First-principles data

Q: What does r2SCAN+U give for NaNi(CO3)2 (R-3)?
A: The reflectance at 450 nm is 8 %, the reflectance at 550 nm is 5 %, the reflectance at 633 nm is 6 % and the reflectance at 650 nm is 6 %.

Q: What does r²SCAN give for PdAs3 (No. 204)?
A: The avg. Bader vol. (Pd) is 18.1 Å3 and the avg. Bader vol. (As) is 21.0 Å3.

Task: estimate the r²SCAN result for Sr2YPd4Sn3 (No. 115).
Answer: Vzz(Sr) 2.04 ×10²¹ V/m², Sr quadrupolar asymmetry parameter ηQ 0.38, Sr quadrupolar coupling constant CQ (absolute value) 15.1 MHz, highest nuclear quadrupole resonance frequency of strontium 2.48 MHz, Vzz(Y) 8.96 ×10²¹ V/m² and Y quadrupolar asymmetry parameter ηQ 0.00

Q: What does r²SCAN give for YOsGeSi (No. 11)?
A: The absorptive part of the interband relative permittivity at 3 eV is 14 and the absorptive part of the interband relative permittivity at 5 eV is 11.

Task: estimate the r²SCAN result for CeYCu2O2Te2 (No. 99).
Answer: n-type DOS effective mass 2.1 m₀, 300 K effective density of conduction-band states NC 7.8e+19 per cm³, energy offset of the next same-spin conduction band 0.14 eV, effective mass of holes 45 m₀, effective hole mass for density of states calculations 15 m₀ and NV (300 K) 1.5e+21 per cm³

Q: What does r²SCAN give for RbKGa3 (No. 139)?
A: The energy above hull (E_hull) is 6 meV atom⁻¹, the cohesive energy Ec is 2.24 eV/atom and the density is 3.89 g/cm^3.

Task: estimate the r2SCAN+rVV10 result for Sr4Bi3 (No. 220).
Answer: bulk modulus K 33 GPa

Task: estimate the r²SCAN result for CuAu3Ga2 (No. 59).
Answer: Vzz(Cu) -2.14 ×10²¹ V/m², Cu quadrupolar asymmetry parameter ηQ 0.17, Cu quadrupolar coupling constant CQ (absolute value) 11.4 MHz, highest nuclear quadrupole resonance frequency of copper 5.73 MHz, Vzz(Ga) -6.64 ×10²¹ V/m² and Ga quadrupolar asymmetry parameter ηQ 0.02